{"compound": "orthorhombic TaMoPt8", "space_group": "#65", "method": "LDA", "remark": "doubtful: the average over energy may be far from the value at the Fermi level itself, and can even change the other way", "near-Fermi-level density of states (DOS, window half-width ≈ 0.2 eV) [states/eV per atom]": 1.081}